RbNaRhF6 [P312, no. 149] by HISS (remark: without LO-TO splitting) → highest Γ-point phonon frequency 620 1/cm
Ca4Ni4Si3Ge [R3], on the lattice of Ca4Pt4Si3Ge by HSE12s → mean density of states in a window of roughly ±0.4 eV centred on E_F 0.300 states/eV per atom
MgK2SnS4 [P-42m] by DFT (PBEsol) (remark: doubtful) → reciprocal of the direction-averaged inverse hole effective mass 1.767 m_0
MgCu2SiSSe3 [Cm, no. 8], Cm configuration, 50% heteroatomic pairs by HSEsol → theoretical E_gap 1.9 eV
ScCr4C4 [I4/m, no. 87], at 2 GPa by WC → mean density of states in a window of roughly ±0.2 eV centred on E_F 0.770 states/eV per atom
EuLiTeF [P4/nmm, no. 129] by DFT (r2SCAN) → Hill-averaged shear modulus G_H 26.70 GPa, Hill-averaged Young's modulus 66.36 GPa, second-order elastic constant C11 86.98 GPa, second-order elastic constant C12 17.37 GPa, second-order elastic constant C13 30.06 GPa, second-order elastic constant C33 60.13 GPa
SnGa4O7 [Pc, no. 7] by hybrid DFT (HSE06) → theoretical minimum direct energy gap 3.445 eV
CdPb4S5 [I4/mmm, no. 139] by hybrid DFT (HSE06) → theoretical minimum direct energy gap 1.344 eV
LaTiAl2O6 [P4/mmm, no. 123] by DFT (PBEsol) → mean density of states in a window of roughly ±0.2 eV centred on E_F 0.247 states/eV per atom, spin polarization near E_F 99.80 %, maximum atom-resolved spin moment 0.974 Bohr magnetons
fcc Kr [Fm-3m, no. 225] by HSE06+D3 → electron effective mass m* 0.52 m_0 [experiment: electron mass 0.5 m_e (solid, from Wannier series of methyl iodide impurity, impurity absorption spectra)]
C10F4N4S4 [P21/c, no. 14] by SCAN+rVV10 (remark: doubtful: it includes the strain energy of another functional's geometry) → ΔH_f -0.2 eV/atom
Zr4P3O [Cmmm, no. 65], under +3.6% shear between [001] and [010] by DFT (LDA) → mean density of states in a window of roughly ±0.2 eV centred on E_F 0.498 states/eV per atom, energy difference ΔE with respect to the unstrained lattice 3.397 meV per atom, shear stress τ 1.915 GPa